When C7H8As2O2 [#9] is calculated with AK13 (remark: doubtful), the m_e* is 0.91 m0.
We ran PBEsol on K2Ga3 [#139] (remark: doubtful: the gap is so narrow that the bands may be inverted) and found that its m_e* is 0.24 m0.
When C16H8Te3 [#19] is calculated with rVV10, the m_e* is 3.73 m0.
We ran r²SCAN+D3(BJ) on C28H24N2O4Se4 [#2] (remark: doubtful) and found that its m_e* is 2.11 m0.
We ran LDA on PdS6Br2 [#2] (+1% strain along [001], no Poisson relaxation) and found that its m_e* is 1.12 m0.
When CsMg4SbP2 [#123] is calculated with mBEEF, the m_e* is 0.38 m0.
When NaSnF2Br [P21/m] is calculated with TM, the m_e* is 0.67 m0.
We ran MS-B86bl on Na2SnF6 (sodium hexafluorostannate) [#162] and found that its m_e* is 0.73 m0.
We ran PBEsol on NaCdInCl6 [#149] and found that its m_e* is 0.45 m0.
We ran PBEsol on Ga2TeSe4 [#87] (under uniaxial strain of +1% in the [001] direction) and found that its m_e* is 0.19 m0.
We ran SCAN on NaBrF [#139] and found that its m_e* is 0.80 m0.
When Pb4MgSe2Te3 [#107] is calculated with PBEsol, the m_e* is 0.18 m0.
We ran rVV10 on C5H5BO4 [#14] (under biaxial strain of +2.4% in the (001) plane) and found that its m_e* is 5.59 m0.
We ran r²SCAN+D3(BJ) on Hf2PtS2Se4 [Cm] (-2% uniaxial strain along [001]) and found that its m_e* is 1.36 m0.
When borazine (BNH2) (at 0.5 gigapascals) is calculated with r²SCAN+D3(BJ), the m_e* is 1.61 m0.
When C6H8N8O8 [#12] (at 1.5 gigapascals) is calculated with r²SCAN+D3(BJ), the m_e* is 1.44 m0.
We ran r²SCAN+rVV10 on C11H12FIN4O3 [#1] (at 2 gigapascals) (remark: doubtful) and found that its m_e* is 1.59 m0.
When TiAs2O6F2 [P-3m1] (on the lattice of TiP2O6F2) is calculated with r²SCAN+D3(BJ) (remark: doubtful), the m_e* is 0.96 m0.
We ran PBEsol on K5AgO2Se [P4/mmm] (-2% uniaxial strain along [001]) (remark: doubtful) and found that its m_e* is 0.56 m0.
When SrCrO4 [Pnma] is calculated with PBEsol (remark: doubtful), the m_e* is 3.58 m0.
We ran optB88-vdW on Rb2CaMgBi2 [#115] and found that its m_e* is 0.09 m0.
We ran HSE06 on TiSn3O8 [#71] (under biaxial strain of +2% in the (001) plane) and found that its m_e* is 0.38 m0.
When C6H3Cl3 [#15] (at 2 gigapascals) is calculated with LDA, the m_e* is 2.85 m0.
When K2LiGaF6 [#225] (at 5 gigapascals) is calculated with vdW-DF3-opt2, the m_e* is 0.71 m0.
We ran rMS-RPBEl on Zn2Si2PSb2As [#1] (P1 atomic arrangement with 50% mixed pairs) and found that its m_e* is 0.15 m0.
We ran PBEsol on Mg2Zn3SSe4 [#160] and found that its m_e* is 0.14 m0.
When cubic perovskite PbSnO3 [Pm-3m] is calculated with LDA+U, the m_e* is 0.22 m0.
We ran GFN1-xTB (tight binding) on WSe2 (tungsten diselenide) [#187] (under biaxial strain of -3% in the (0001) plane) (remark: doubtful: it relaxed to a cell whose proportions differ from the given one's by over 8%) and found that its m_e* is 0.47 m0.
When Nb2O5 (α) is measured, the electron mass is 4 m_e (oxygen-deficient, n-type, Seebeck effect). We ran LDA on R-Nb2O5 [C2/m] (+2.4% uniaxial strain along [001]) and found that its m_e* is 0.64 m0.
We ran r²SCAN+rVV10 on CuFeBr2I2 [P1] (+2% biaxial strain in the (001) plane) and found that its m_e* is 4.53 m0.
When ZnPbSn2O6 [R3] is calculated with r2SCAN, the m_e* is 0.42 m0.
We ran r2SCAN on CdZn6Te7 [#160] and found that its m_e* is 0.11 m0.